ordered Hf$_{2.5}$Ti$_{0.5}$Rh$_2$ (P4/mmm) was studied in r²SCAN+SOC (remark: doubtful: it includes the strain energy of another functional's geometry), where its E$_{form}$ equals -0.73 eV per atom.
MgTaRu$_2$(110) (Fm$\bar{3}$m) (thickness t = 4.4 Å) was studied in PET-OMAD-S (machine-learned potential), where its surface energy per unit area equals 2.18 J/m2.
Cd substituting for Al (5-fold site) in YAg2Al2 (Cmme) (1 in 12) was studied in DFT-r2SCAN, where its DOS within ~0.4 eV of E$_F$ equals 0.473 states/eV per atom.
A neutral native tellurium interstitial in Mo$_3$S$_3$Se$_2$Te (P3m1) (supercell of 36 atoms) was studied in BEEF-vdW (remark: doubtful), where its total magnetic moment per cell equals 0.124 μB and its maximum site-projected spin moment equals 0.038 μB.
BeCdO$_2$(110) (I$\bar{4}$2d) (thickness t = 6.5 Å) was studied in DFT-r2SCAN, where its surface energy per unit area equals 1.08 J/m2.
An iron-on-zinc substitution in orthorhombic copper zinc silicon selenide (1 in every 4 substituted) was studied in DFT-PBEsol, where its total magnetic moment per cell equals 4 μB and its maximum site-projected spin moment equals 3.032 μB.
Within vdW-DF3-opt2, LaNiGe$_2$ (Pnma) is found to have a DOS within ~0.4 eV of E$_F$ of 0.433 states/eV per atom.
A neutral I vacancy (4-fold site) in KYIn2I6 (R3) (30-atom cell, from the pure elements) was studied in SevenNet-0 (machine-learned potential), where its formation energy equals 1.89 eV.